DFT results

DFT (r2SCAN) gives CsNaSe (cesium sodium selenide) (F-43m, No. 216) a formation enthalpy of -1.08 eV atom⁻¹.

r2SCAN+rVV10 predicts that PtPd3Ge2Si2 (Amm2) (remark: doubtful: it includes the strain energy of another functional's geometry) has a formation enthalpy of -0.42 eV atom⁻¹.

DFT-PBEsol gives PbHgSSe (P3m1, No. 156) (remark: doubtful: it includes the strain energy of another functional's geometry) a formation enthalpy of -0.22 eV atom⁻¹.

PET-MAD-S 1.6 (machine-learned potential) gives TiTaNbN3 (C2/c) a formation enthalpy of -1.42 eV atom⁻¹.

PET-OMAD-S (machine-learned potential) predicts that GaIn2P2As (P3m1) has a formation enthalpy of -0.24 eV atom⁻¹.

rev-vdW-DF2 predicts that SnMoS4 (tin molybdenum sulfide) (P2/m, No. 10) has a formation enthalpy of -0.55 eV atom⁻¹.

DFT-PBE predicts that ZnCrTe2 (zinc chromium telluride) (Pmmm, No. 47) (remark: not the ground state; doubtful: it includes the strain energy of another functional's geometry) has a formation enthalpy of -0.09 eV atom⁻¹.

DFT-PBE predicts that NiGa2S2Se2 (C2, No. 5) (remark: doubtful: it includes the strain energy of another functional's geometry) has a formation enthalpy of -0.49 eV atom⁻¹.

DFT (LDA) gives HfZrTi2Si4 (Pm) a formation enthalpy of -0.90 eV atom⁻¹.

PET-OMAD-S (machine-learned potential) gives ordered Zr0.5Ti0.5Ge (Pmmn, No. 59) a formation enthalpy of -0.61 eV atom⁻¹.

DFT (LDA) predicts that HfZr2TiO8 (C222) (remark: doubtful: it includes the strain energy of another functional's geometry) has a formation enthalpy of -3.69 eV atom⁻¹.

SevenNet-0 (machine-learned potential) gives Fe3PtSeTe3 (P3m1) a formation enthalpy of -0.07 eV atom⁻¹.